Simulation summary

compound	case	theory	remark	solute segregation energy, referenced to a substitutional site in bulk Ru (negative values favour segregation) [eV]
F solute at the (20-21)[1-210] symmetrical tilt grain boundary in hcp Ru	Ru substitutional site, 0.9 Å off the boundary plane, 1 solute/0.72 nm²	r2SCAN meta-GGA	this method missed its lab check	-1.66